DFT results

With HSE06 hybrid DFT, we obtain for B on Si's site next to S on O's site in alpha-quartz SiO2 (P3221) (charge 0, spin 1/2, about C1 symmetry, nucleus: O with 2 Si at 1.61 to 1.62 Å, 2.93 Å from the atom with the most spin) a ¹⁷O A-tensor eigenvalue of smallest magnitude of -3.60 MHz, a ¹⁷O A-tensor eigenvalue of intermediate magnitude of -3.62 MHz, a ¹⁷O HFC principal value Aii (greatest in magnitude) of -17.8 MHz and a core contribution to the ¹⁷O Fermi contact term of 3.60 MHz.